Ga4NP2Sb (P3m1) (+1% uniaxial strain along [1-100]) was studied in DFT-HSE06, where its mean atomic volume equals 20.0 A^3/atom.

ordered LaZnGe0.5Sn0.5 (Amm2) was studied in TM, where its DOS within ~0.4 eV of E_F equals 0.619 states/eV per atom.

Within DFT-PBEsol, Ti2NiAu (P4mm) (-1.2% isotropic strain within the (100) plane) is found to have a DOS within ~0.2 eV of E_F of 0.779 states/eV per atom, a mean magnitude of the group velocity on the Fermi surface of 2.853 10⁵ m/s, a ΔE vs. the undeformed cell of 2.492 meV/atom and an avg. in-plane stress (+ = tension) of -2.131 GPa.

Within DFT-PBEsol, YInGa2N4 (I-4) (-3.6% biaxial strain in the (001) plane, other dimensions held) is found to have a static dielectric constant of 11.3.

Cr3N2 (R-3m) was studied in r²SCAN+rVV10, where its DOS within ~0.2 eV of E_F equals 0.694 states/eV per atom.

Within DFT-PBEsol, PdCd (Pm-3m) (on the lattice of PdIn) (remark: doubtful) is found to have a mean magnitude of the group velocity on the Fermi surface of 7.745 10⁵ m/s.

Within DFT-HSE06, TiSnPt2S7Te (Cm) (remark: doubtful: it includes the strain energy of another functional's geometry) is found to have a formation energy referenced to the Cm phases of Sn2Pt2S7Te and Ti2Pt2S7Te of 16.43 meV/atom.

LaAg2SnGe (I4mm) was studied in DFT-r2SCAN, where its lattice parameter along the a axis equals 4.454 angstrom, its cell length c equals 11.49 angstrom, its mass density equals 7.957 g/cm^3 and its mean nearest-neighbour distance equals 2.793 angstrom.